r2SCAN+U run on UInNaCl6 (P-31c) finished: In quadrupolar coupling constant CQ (absolute value) = 3.69 MHz, highest zero-field quadrupole resonance frequency of the In nuclei = 0.615 MHz, zz component of the Cl electric-field-gradient tensor in its principal axis system = 4.08 ×10²¹ V/m², Cl quadrupolar asymmetry parameter ηQ = 0.67, Cl quadrupolar coupling constant CQ (absolute value) = 8.06 MHz, highest zero-field quadrupole resonance frequency of the Cl nuclei = 4.32 MHz